Crystal  Space group  Functional  Result  measured
CaCu2O4  I41/a, tetragonal  r²SCAN+U  mass density 5.02 g/cm^3; energy relative to competing phases -44 meV atom⁻¹  -
magnesium pyrovanadate (Mg2V2O7)  P-1, triclinic  r2SCAN  mass density 3.28 g/cm^3; energy relative to competing phases 9 meV atom⁻¹; cohesive energy 5.74 eV/atom  density = 3.1 g/cm³ (triclinic, observed density)
PtAu2Sn4  R-3m, rhombohedral  r²SCAN+rVV10  mass density 11.12 g/cm^3; energy relative to competing phases 57 meV atom⁻¹; cohesive energy 4.16 eV/atom; Fermi-level density of states 0.40 per eV per atom  -
TiCrAs2  P-3m1, trigonal  r2SCAN  mass density 6.06 g/cm^3; energy relative to competing phases 5 meV atom⁻¹; cohesive energy 4.20 eV/atom; Fermi-level density of states 0.44 per eV per atom  -
La8Pt17Sb14  I4cm, tetragonal  r2SCAN  mass density 11.67 g/cm^3; energy relative to competing phases 7 meV atom⁻¹; cohesive energy 5.20 eV/atom; Fermi-level density of states 0.35 per eV per atom  -
TiGeTe4  Cmc21, orthorhombic  r²SCAN+rVV10  mass density 6.17 g/cm^3; energy relative to competing phases 8 meV atom⁻¹; cohesive energy 3.60 eV/atom  -
Mn3Cu3Ga2  R3m, rhombohedral  r2SCAN  mass density 7.76 g/cm^3; energy relative to competing phases 59 meV atom⁻¹; cohesive energy 3.51 eV/atom; Fermi-level density of states 0.40 per eV per atom  -
MgGe4V2O12  P1  r²SCAN+U  mass density 4.43 g/cm^3; energy relative to competing phases 43 meV atom⁻¹  -
UTaC2  R-3m, rhombohedral  r²SCAN+rVV10  mass density 14.33 g/cm^3; energy relative to competing phases -79 meV atom⁻¹; cohesive energy 8.06 eV/atom; Fermi-level density of states 0.67 per eV per atom  -
hafnium vanadate (HfV2O7)  Pa-3, cubic  r²SCAN+U  mass density 3.73 g/cm^3; energy relative to competing phases -39 meV atom⁻¹  -
cubic perovskite caesium magnesium fluoride  -  r2SCAN  mass density 4.82 g/cm^3; energy relative to competing phases 48 meV atom⁻¹; cohesive energy 4.46 eV/atom  -
CeNiB4  I4/mmm, tetragonal  r2SCAN  mass density 6.50 g/cm^3; energy relative to competing phases -16 meV atom⁻¹; cohesive energy 6.18 eV/atom; Fermi-level density of states 0.69 per eV per atom  -
Sc4GeSe3  I4/mmm, tetragonal  r2SCAN  mass density 4.95 g/cm^3; energy relative to competing phases -2 meV atom⁻¹; cohesive energy 5.11 eV/atom; Fermi-level density of states 0.41 per eV per atom  -
mullite-type YMn2O5  -  r2SCAN  mass density 5.33 g/cm^3; energy relative to competing phases -58 meV atom⁻¹; cohesive energy 5.83 eV/atom  -
LiAgF2  R-3m  r2SCAN  mass density 5.36 g/cm^3; energy relative to competing phases 28 meV atom⁻¹; cohesive energy 3.69 eV/atom  -
BaPd2Zn2  Fddd, orthorhombic  r2SCAN  mass density 7.13 g/cm^3; energy relative to competing phases 34 meV atom⁻¹; cohesive energy 3.19 eV/atom; Fermi-level density of states 0.39 per eV per atom  -